Simulation summary

fivefold site of GaF$_{3}$(01$\bar{1}$2), reaction Ga* + 3 F* + HI(g) → Ga vacancy + GaF2I(g) + HF(g) at a top Ga atom (originally bonded to 5 F), lateral cell area of 2.01 nm² by rev-vdW-DF2//r2SCAN+rVV10 (remark: r2SCAN+rVV10 missed its lab check on which materials etch) → net reaction energy per atom removed 3.10 eV
aluminum nitride (AlN), P-on-Al substitution (P$_{\mathrm{Al}}$), relaxed off-site P configuration, -2 charge state by r2SCAN + T-matrix (remark: not checked against measurements; the defect's scattering is probably a little low; a weak resonance can come from the cell's size) → resonance frequency for phonon scattering 3.0 THz
pristine RuAl (110) facet, S atom (in C4H9S; bonded to C, and to 2 Ru of the surface) of reacted BuSH (split into C4H9S (on Ru) and H (on Ru)), 1.00 nm⁻² coverage by PBEsol ΔSCF on r2SCAN+rVV10 geometries (remark: its lab check passed, but had no case like this; other products may be lower) → S 2p3/2 XPS peak position on a Fermi-referenced binding-energy scale calibrated with one measured line 162.39 eV
fcc Cu Σ3 [1$\bar{1}$0] ATGB with (44$\bar{5}$)/($\bar{2}$$\bar{2}$7) planes by r²SCAN → nearest-neighbour Cu–Cu spacing (minimum) 2.38 Å
the reaction tmm* → CH2C(CH)CH2* + H* on Ru(10-15), tmm: trimethylenemethane by harmonic transition-state theory on RPBE//rev-vdW-DF2 → lg(k$_{fwd}$/s⁻¹) at 200 °C 6.0, lg(k$_{fwd}$/s⁻¹) at 300 °C 7.2, lg(k$_{fwd}$/s⁻¹) at 400 °C 8.1, log₁₀(k_−1/s⁻¹), reverse step, per site with θ = 1 for each reacting adsorbate, T = 300 °C 4.9
gas-phase dissociative ionization e⁻ + AlBr3(PMe3) → AlBr3⁺ + PMe3 + 2 e⁻ by PBE0-D3(BJ)//ωB97X-D3(BJ) (remark: not checked against measurements) → minimum energy thermochemically required for the reaction at 0 K 12.00 eV
IGZO (InGaZnO$_{4}$) [P2/m], Ag-on-Ga substitution (Ag$_{\mathrm{Ga}}$), Ga and Zn ordered in rows, charge +1, spin 1/2, about Cs symmetry, nucleus: O with 2 Ga at 1.89 to 1.91 Å and 1 Zn at 2.02 Å, 2.62 Å from the atom with the most spin, mean of 2 alike by PBEsol on HSE06 geometries → isotropic hyperfine interaction with the oxygen-17 nucleus -1.81 MHz, ¹⁷O anisotropic hfi parameter (A∥ − a)/2 -7.21 MHz, C$_{Q}$(¹⁷O) 4.25 MHz, local spin population from Voronoi analysis 0.044 electrons
zinc-blende GeSi [F-43m], Zr on Si's site, ordered model, neutral, Zr relaxed off the site by r2SCAN + T-matrix and Boltzmann transport (remark: this method missed its lab check; the real, disordered material conducts heat much less well) → defect concentration for a 10% reduction in lattice thermal conductivity at room temperature 1.2e+18 cm⁻³, defect concentration for a 50% reduction in lattice thermal conductivity at room temperature 2.2e+19 cm⁻³
monoclinic (P21/c) ZrO2 with Y on 6.25% of the cation sites and F on 3.12% of the anion sites, stress-free, one quasi-random Zr30Y2O62F2 cell by r2SCAN+rVV10 → Bader charge of Y (average) 2.25 e, Bader charge of Zr (average) 2.68 e, Bader charge of O (average) -1.35 e, Bader charge of F (average) -0.81 e
wurtzite ZnO [P63mc], Mg migration by the interstitial mechanism, path: the lowest for long-range travel within one plane, charge +2 by r²SCAN (remark: a rival form or path lies close; not checked against measurements) → migration energy E$_{m}$ at ΔV/V$_{0}$ = -1.5% (hydrostatic) 0.943 eV, migration energy E$_{m}$ at ΔV/V$_{0}$ = +1.5% (hydrostatic) 0.887 eV, E$_{m}$ at -2% biaxial (001) in-plane strain 0.912 eV, E$_{m}$ at +2% biaxial (001) in-plane strain 0.898 eV, lowest migration barrier over all orientations with uniaxial stress along [100] giving -1% strain 0.896 eV, lowest migration barrier over all orientations with uniaxial stress along [100] giving +1% strain 0.895 eV
alpha-quartz SiO2 [P3221], B on Si's site next to interstitial Cu, charge +1, spin 1/2, about C1 symmetry, nucleus: Si with 4 O at 1.58 to 1.65 Å, 2.78 Å from the atom with the most spin by DD-PBE0 on HSE06 geometries (remark: the isotropic part lacks core polarization) → ²⁹Si a$_{iso}$ 2.55 MHz, anisotropic HF interaction constant b for ²⁹Si (defined by A∥ = a + 2b) 0.53 MHz
In-Ga-Zn oxide (amorphous, 4:2:3 metal atomic ratio), In atom (bonded to 6 O at 2.18 to 2.27 Å), pristine, quenched model 6 by r2SCAN with semicore states (remark: such values missed their lab check, which had only other elements; a learned potential made the glass) → ¹¹⁵In NQCC (C_Q) 121 MHz
pristine CoSi$_{2}$(111) terminated by a complete Si–Co–Si triple layer, surface Co atom (bonded to 7 Si, and to Se of the adsorbate; 0.5 Å below the adsorbate-free surface's top heavy atom) beside reacted H2Se (split into HSe (on Co and Si) and H (on Co)), 0.91 nm⁻² coverage by RPBE ΔSCF on r2SCAN+rVV10 geometries (remark: its lab check passed, but had no case like this; other products may be lower) → E$_{B}$(Co 2p3/2) − E$_{B}$(substrate Co 2p3/2) -0.21 eV
Rh2Si [Pnma], r2SCAN structure, axes b < a < c by r²SCAN → ballistic conductance per unit area across the (111) plane 0.517 ×10¹⁵ S/m²
am-HfO$_{2}$ with a surface OH concentration of 6.7 per nm², C atom (bonded to 3 H and C; the lower in binding energy of 2 such) of intact adsorbed iPrOH, 0.84 nm⁻² coverage by r2SCAN on r2SCAN+rVV10 geometries (remark: one small patch, and a learned potential made the glass) → ground-state Bader charge of C 0.01 e, q$_{Bader}$(C) with the core hole (hole charge included) -1.11 e, Bader electrons gained by the adsorbate upon core-hole creation (overestimates the charge transfer) 0.09
SiO$_{2}$/4H-SiC(11$\bar{2}$0) interface, interstitial C (charge 0; spin moment 2 μB; 6.4 Å into the 4H-SiC from the interface; nearest its centre are C at 0.0 Å, C at 1.4 Å and Si at 1.8 Å) in a stack by PBEsol on HSE06 geometries (remark: atoms' shifts narrowly missed their lab check; one small model of the interface) → defect-induced initial-state Si 2p core-level shift for one atom 3.1 Å from the defect center 0.05 eV, initial-state ΔBE(C 1s) due to the defect (avg. of 4 atoms, 3.1 Å from defect center) 0.23 eV, defect-induced initial-state Si 2p core-level shift for one atom 3.4 Å from the defect center 0.09 eV